Computed values

hexagonal boron nitride (P6̄m2), neutral N vacancy (site 2 of 2), N-rich case, periodic cell with 48 atoms by DFT-LDA (remark: doubtful: it includes the strain energy of another functional's geometry) → defect formation energy 8.50 eV